DFT results

Bi solute in (001)-oriented Si (+3% strain) in contact with Br at Δμ = −0.49 eV
functional: r2SCAN meta-GGA
surface free energy γ_s: 0.790 J/m^2
clearing potential Δμ_clear: -1.11 eV
distance to the nearest boundary in the phase diagram: 0.59 eV
energy of segregation: -1.89 eV